Computed values

Q: What does DFT-PBEsol give for Ga4CO4 (Cmc21)?
A: The formation energy from the elements is -1.38 eV per atom.

Q: What does r2SCAN+rVV10 give for Bi3AsSe3Te3 (R3m)?
A: The formation energy from the elements is -0.27 eV per atom.

Q: What does BEEF-vdW give for LiSr2AgSb2 (P-6m2)?
A: The formation energy from the elements is -0.84 eV per atom.

Task: estimate the RPA@r2SCAN result for Ti2BC (Amm2).
Answer: formation energy from the elements -0.72 eV per atom